Simulation summary

- Zn-substituted wurtzite Al0.67Sc0.33N, 18.8% on cation sites, with 6.25% of N sites vacant to compensate, stress-free, one quasi-random Al23Sc16Zn9N45 cell, uniform polarization reversal through the layered hexagonal structure: r2SCAN+rVV10 (remark: this method missed its lab check; real films switch at far lower fields) intrinsic coercive field from max. dE/dP along the path, forward switching 12.4 MV/cm, intrinsic coercive field for backward switching, from the steepest slope of the energy path 8.2 MV/cm
- polar orthorhombic (Pca21) Hf0.5Zr0.5O2 with Al on 12.5% of the cation sites and F on 6.25% of the anion sites, stress-free, one quasi-random Hf14Zr14Al4O60F4 cell, uniform polarization reversal with oxygen crossing the cation planes, through Pbcm: PBEsol (remark: the same calculation in r2SCAN+rVV10 missed its lab check; a more distorted form of the stress-free polar phase is lower; real films switch at far lower fields) intrinsic coercive field from max. dE/dP along the path, forward switching 20.7 MV/cm, intrinsic coercive field for backward switching, from the steepest slope of the energy path 15.7 MV/cm
- polar Pca2₁ phase of ZrO2 with 12.5 cat.% Sc and F on 6.25% of anion sites, stress-free, one quasi-random Zr28Sc4O60F4 cell, uniform polarization reversal with oxygen crossing the cation planes, through Pbcm: PBEsol (remark: the same calculation in r2SCAN+rVV10 missed its lab check; real films switch at far lower fields) intrinsic coercive field from max. dE/dP along the path, forward switching 13.2 MV/cm, intrinsic coercive field for backward switching, from the steepest slope of the energy path 13.2 MV/cm
- Si-alloyed polar Pca2₁ HfO2 with Si on 6.25% of cation sites, (001) film at 0% biaxial strain, one quasi-random Hf30Si2O64 cell, uniform polarization reversal with the polar and spacer layers swapping roles: r2SCAN+rVV10 (remark: this method missed its lab check; real films switch at far lower fields) intrinsic coercive field from max. dE/dP along the path, forward switching 12.1 MV/cm, intrinsic coercive field for backward switching, from the steepest slope of the energy path 11.9 MV/cm
- Ge-alloyed polar Pca2₁ ZrO2 with Ge on 6.25% of cation sites, (001) film at 0% biaxial strain, one quasi-random Zr30Ge2O64 cell, uniform polarization reversal with the polar and spacer layers swapping roles: LDA (remark: the same calculation in r2SCAN+rVV10 missed its lab check; real films switch at far lower fields) intrinsic coercive field from max. dE/dP along the path, forward switching 5.6 MV/cm, intrinsic coercive field for backward switching, from the steepest slope of the energy path 5.8 MV/cm
- wurtzite Al0.75Sc0.25N with germanium substituted on 18.8% of cation sites and a compensating cation-vacancy concentration of 6.25% of cation sites, stress-free, one quasi-random Al24Sc12Ge9N48 cell, uniform polarization reversal through the layered hexagonal structure: r2SCAN (remark: the same calculation in r2SCAN+rVV10 missed its lab check; real films switch at far lower fields) intrinsic coercive field from max. dE/dP along the path, forward switching 21.2 MV/cm, intrinsic coercive field for backward switching, from the steepest slope of the energy path 22.6 MV/cm
- polar orthorhombic ZrO2 (space group Pca2_1) with 6.25% of the cations replaced by Y and 6.25% by Ta, (001) film at -2% biaxial strain, one quasi-random Zr28Y2Ta2O64 cell, uniform polarization reversal with oxygen crossing the cation planes, through Pbcm: LDA (remark: the same calculation in r2SCAN+rVV10 missed its lab check; real films switch at far lower fields) intrinsic coercive field from max. dE/dP along the path, forward switching 16.8 MV/cm, intrinsic coercive field for backward switching, from the steepest slope of the energy path 17.2 MV/cm
- Ce-alloyed polar Pca2₁ Hf0.5Zr0.5O2 with Ce on 6.25% of cation sites, (111) film at +2% biaxial strain, one quasi-random Hf15Zr15Ce2O64 cell, uniform polarization reversal with oxygen crossing the cation planes, through Pbcm: r2SCAN+rVV10 (remark: this method missed its lab check; real films switch at far lower fields) intrinsic coercive field from max. dE/dP along the path, forward switching 15.5 MV/cm, intrinsic coercive field for backward switching, from the steepest slope of the energy path 15.9 MV/cm
- polar orthorhombic Hf0.5Zr0.5O2 (space group Pca2_1) with 12.5% of the cations replaced by Ga and 12.5% by Ta, stress-free, one quasi-random Hf12Zr12Ga4Ta4O64 cell, uniform polarization reversal with the polar and spacer layers swapping roles: r2SCAN+rVV10 (remark: this method missed its lab check; another path to the same state is lower; real films switch at far lower fields) intrinsic coercive field from max. dE/dP along the path, forward switching 6.5 MV/cm, intrinsic coercive field for backward switching, from the steepest slope of the energy path 5.6 MV/cm
- Y-doped polar orthorhombic ZrO2 (Pca2₁) with Y on 6.25% of cation sites and charge-compensating vacancies on 1.56% of O sites, (001) film at 0% biaxial strain, one quasi-random Zr30Y2O63 cell, uniform polarization reversal with oxygen crossing the cation planes, through Pbcm: LDA (remark: the same calculation in r2SCAN+rVV10 missed its lab check; real films switch at far lower fields) intrinsic coercive field from max. dE/dP along the path, forward switching 16.3 MV/cm, intrinsic coercive field for backward switching, from the steepest slope of the energy path 15.3 MV/cm
- HfO2, polar orthorhombic Pca21 structure, O sublattice 4.69% vacant with no charge compensation, stress-free, Hf32O61 cell, uniform polarization reversal with oxygen crossing the cation planes, through Pbcm: r2SCAN+rVV10 (remark: this method missed its lab check; real films switch at far lower fields) intrinsic coercive field from max. dE/dP along the path, forward switching 15.0 MV/cm, intrinsic coercive field for backward switching, from the steepest slope of the energy path 15.0 MV/cm
- Pca21-phase Hf0.5Zr0.5O2 doped with 3.12% Al and 3.12% Ga (cation-site basis) and containing 1.56% compensating O vacancies (O-site basis), stress-free, one quasi-random Hf15Zr15AlGaO63 cell, uniform polarization reversal with oxygen crossing the cation planes, through Pbcm: r2SCAN+rVV10 (remark: this method missed its lab check; real films switch at far lower fields) intrinsic coercive field from max. dE/dP along the path, forward switching 16.3 MV/cm, intrinsic coercive field for backward switching, from the steepest slope of the energy path 14.7 MV/cm
- polar orthorhombic (Pca21) ZrO2 with Gd on 6.25% of the cation sites and compensating vacancies on 1.56% of the O sites, (111) film at -1% biaxial strain, one quasi-random Zr30Gd2O63 cell, uniform polarization reversal through the tetragonal structure: r2SCAN (remark: the same calculation in r2SCAN+rVV10 missed its lab check; real films switch at far lower fields) intrinsic coercive field from max. dE/dP along the path, forward switching 6.3 MV/cm, intrinsic coercive field for backward switching, from the steepest slope of the energy path 4.2 MV/cm
- wurtzite AlN with In on 25% of the cation sites, stress-free, one quasi-random Al36In12N48 cell, uniform polarization reversal through the layered hexagonal structure: PBEsol (remark: the same calculation in r2SCAN+rVV10 missed its lab check; real films switch at far lower fields) intrinsic coercive field from max. dE/dP along the path, forward switching 33.5 MV/cm, intrinsic coercive field for backward switching, from the steepest slope of the energy path 33.2 MV/cm
- polar orthorhombic (Pca21) Hf0.5Zr0.5O2 with Ca on 3.12% of the cation sites and compensating vacancies on 1.56% of the O sites, (111) film at -1% biaxial strain, one quasi-random Zr16Hf15CaO63 cell, uniform polarization reversal through the tetragonal structure: r2SCAN+rVV10 (remark: this method missed its lab check; real films switch at far lower fields) intrinsic coercive field from max. dE/dP along the path, forward switching 10.2 MV/cm, intrinsic coercive field for backward switching, from the steepest slope of the energy path 10.1 MV/cm
- wurtzite GaN alloyed with Ca and Si at 12.5% and 12.5% of the cation sites, respectively, stress-free, one quasi-random Ga36Ca6Si6N48 cell, uniform polarization reversal through the layered hexagonal structure: LDA (remark: the same calculation in r2SCAN+rVV10 missed its lab check; real films switch at far lower fields) intrinsic coercive field from max. dE/dP along the path, forward switching 40.5 MV/cm, intrinsic coercive field for backward switching, from the steepest slope of the energy path 41.5 MV/cm